DFT results

compound; system; method; remark; electron work function [eV]
HfWSTe3; 2D sheet; DFT-PBEsol; doubtful; 4.95
TiSe2; sheet, +1% biaxial strain in its plane; DFT-PBEsol; -; 5.38
TaWMo2Se8; sheet; DFT-PBE; -; 5.35
FeBr2; sheet, +4% biaxial strain in its plane; DFT-HSE06; doubtful: this k-mesh is coarse for a metal; 5.45